LAK on r²SCAN geometries gives an O atom (bonded to 2 In, 1 Ga and 1 Zn; 3.01 Å from the defect) at interstitial H (charge +1; as a hydroxyl; nearest metals Zn at 2.5 Å, Ga at 2.5 Å, In at 2.6 Å, Zn at 2.6 Å and In at 2.9 Å) in amorphous form of InGaZnO₄ (remark: such values missed their lab check; a learned potential made the glass; includes a lasting rearrangement of the glass) a ¹⁷O quadrupolar coupling constant C_Q of -2.34 MHz.